## In₄Se₅S₃ (space group Cm, No. 8), Cm site ordering, fraction of unlike pairs = 33%
r²SCAN results
remark: doubtful: it includes the strain energy of another functional's geometry
energy relative to the Cm order with 44% unlike pairs: -0.664 meV/atom